Calculated properties

[AsO2(HO2)(OH)]- in aqueous media, tetrahedral, singlet, ligand bound by 1 O, protonated at O; ligand, in any protonation state: peroxide
functional: B3LYP-D4/C-PCM with 12 explicit outer waters
average distance from arsenic to the oxygen donor atoms of the ligand: 1.822 Å
As–oxo bond length (avg.): 1.663 Å
mean As–OH bond distance: 1.748 Å
no. of H-bonds donated to outer H₂O: 2
number of solute–outer water hydrogen bonds with the solute as acceptor: 6